## amorphous InGaZnO4 surface with OH at an areal density of 6.9 nm⁻², O atom (in C3H10NOSn; bonded to H and Sn, and to Ga of the surface) of the adsorbed product of the step O-SnMe(NMe2)2* + H2O → O-SnMe(NMe2)(OH)* + HNMe2 (earlier: SnMe(NMe2)3 binds at O-H and loses NMe2 as HNMe2), surface concentration Γ = 0.86 nm⁻²
PBEsol ΔSCF on r2SCAN+rVV10 geometries results
remark: not checked against measurements; one small patch, and a learned potential made the glass; the surface is metastable, as it has a lower form; the product may have lower forms
E_B(O 1s) − E_B(O 1s of O bonded to 2 H in gas-phase H2O): -3.56 eV

## an extra Fe atom in amorphous HfO2, mean over cells' lowest sites
DD-PBE0 on r2SCAN geometries results
remark: not checked against measurements; a learned potential made the glass; charge or spin leaves the guest in some cells; this method may prefer other sites
(+/0) CTL above the VBM: 4.68 eV
acceptor ionization energy (0/-): 5.04 eV

## the transition state of the gas-phase ligand exchange Mo(CH2CHCH2)Cp(CO)2 + Al(C2H5)3 → Mo(C2H5)Cp(CO)2 + Al(CH2CHCH2)(C2H5)2, singlet path
ωB97X-D3(BJ) results
Al···C separation in the nascent bond: 2.50 Å
MBO of the forming Al–C bond: 0.37

## amorphous In-Ga-Zn oxide (In:Ga:Zn = 2:1:1), O atom (bonded to 3 In; 2.93 Å from the defect) at an O vacancy with one H 2.6 Å away (charge -1; as H on metal; the missing O was bonded to 3 In; the metals nearest to the vacant site are In at 1.7 Å, In at 1.8 Å, In at 2.3 Å, In at 3.1 Å and Ga at 3.4 Å)
HSE06 on r2SCAN geometries results
remark: such values missed their lab check; a learned potential made the glass; it may ionize in a larger cell; metals trap two of the electrons, and in HSE06 such forms are almost never as stable as charge +1
nuclear quadrupole coupling constant C_Q of ¹⁷O: 4.35 MHz

## dried non-crystalline SiO2 with strained, surface-exposed Si and free OH at an areal density of 1.4 nm⁻², C atom (bonded to H, 2 C and Zr; one of 5 alike) of intact adsorbed ZrCp(NMe2)3, surface concentration Γ = 0.69 nm⁻²
HSE06 ΔSCF on r2SCAN+rVV10 geometries results
remark: not checked against measurements; one small patch, and a learned potential made the glass; the surface is metastable, as it has a lower form; partly dissociated, with a bond stretched by over 18%; at best metastable, as a reacted form is lower
C 1s binding energy shift with respect to C bonded to H, 2 C and Zr in the free CpZr(NMe2)3 molecule: 1.37 eV

## O interstitial near the amorphous ZrO2/amorphous Al2O3 interface, on the a-ZrO2 side, 5.3 Å from interface 1, bonds to Zr: 3 at charge +2, 3 at charge -2
r²SCAN results
remark: one site in one model; a metastable level in HSE06; the glass itself may hold the carrier; the defect moves or rebonds away from this site; not converged with the cell's size; its depth differs with its charge; the same calculation in HSE06 missed its lab check
E(+2/+1) − E_V, with E_V of amorphous ZrO2: 0.24 eV

## cubic SrTiO3 (Pm-3m) with Sn on 6.25% of the Ti sites (1.0×10²¹ cm⁻³), periodic array of neutral dopants, at the undoped r2SCAN lattice, no spin-orbit coupling
TASK on r2SCAN geometries results
remark: not checked against measurements; forms that distort the whole host were lower
number of delocalized host-band carriers per dopant atom: 0.00

## amorphous indium gallium zinc oxide with an atomic ratio of In:Ga:Zn = 2:1:3, O atom (bonded to 1 Ga and 2 Zn; 2.86 Å from the defect) at an O vacancy holding one H (charge +1; as H on metal; the missing O was bonded to 2 In and 2 Zn; nearest metals Zn at 2.0 Å, In at 2.1 Å, In at 2.4 Å, Zn at 2.5 Å and Zn at 3.5 Å)
r²SCAN results
remark: such values missed their lab check; a learned potential made the glass
nuclear quadrupole coupling constant C_Q of ¹⁷O: 4.55 MHz
EFG asymmetry parameter η: 0.17